Calculated properties

At the hybrid DFT (HSE06) level, F on O's site next to Sc on Mg's site in MgO (Fm-3m) (charge +1, spin 1/2, about C2v symmetry, nucleus: Mg with 6 O at 2.10 to 2.13 Å, 2.97 Å from the atom with the most spin, mean of 2 alike) (remark: the isotropic part lacks core polarization) shows a ²⁵Mg principal hyperfine coupling constant of smallest magnitude of 0.16 MHz, a ²⁵Mg HFC principal component Aii (middle in magnitude) of 0.79 MHz and a largest-magnitude principal value of the ²⁵Mg hyperfine tensor of 0.80 MHz.

At the hybrid DFT (HSE06) level, the Ca-Mg pair (Ca_{Ga}–Mg_{Ga}) in wurtzite GaN (#186) (charge -1, spin 1/2, about Cs symmetry, nucleus: Mg with 4 N at 2.01 to 2.09 Å, part of the defect, 2.09 Å from the atom with the most spin) (remark: the isotropic part lacks core polarization) shows a ²⁵Mg principal hyperfine coupling constant of smallest magnitude of 2.77 MHz, a ²⁵Mg HFC principal component Aii (middle in magnitude) of 3.82 MHz and a largest-magnitude principal value of the ²⁵Mg hyperfine tensor of 3.92 MHz.